DFT results

compound	system	functional	remark	piezoelectric charge constant d33 [pm/V]	piezoelectric charge constant d31 [pm/V]	piezoelectric charge constant d15 [pm/V]	thin-film piezoelectric coefficient d33,f along c, substrate-clamped [pm/V]
wurtzite GaN with Sc on 33.3% of the cation sites, with the dopants confined to every second basal plane	stress-free, Ga32Sc16N48 cell, single domain	PBEsol	the same calculation in r2SCAN+rVV10 missed its lab check	8.4	-3.5	-4.8	5.13